DFT results

crystal	symmetry	method	Im(ñ) of the film at 365 nm	Re(ñ) of the film at 365 nm
KPt2	Fd-3m	r2SCAN, with independent particles	2.29	1.31
CrRh3	Pm-3m	r2SCAN, with independent particles	3.84	2.18
Sr2V3O9	Cc	r2SCAN+U with the gap of HSE06, with independent particles	0.01	2.20
YPd12Bi3	P4/mmm	r2SCAN, with independent particles	2.77	1.94